Computed values

SevenNet-l3i5+D3(BJ) (machine-learned potential) predicts that ordered Mg0.5Zn0.5O (space group R-3m) has a ΔE vs. C2/m order of 2.120 meV/atom. DFT-PBEsol gives Pb2STe (space group C2) a ΔE vs. C2/m order of 2.820 meV/atom. DFT-PBE gives PtSSe (space group P-1) (P-1 order with 54% unlike pairs) (remark: doubtful: it includes the strain energy of another functional's geometry) a ΔE vs. C2/m order of 3.266 meV/atom.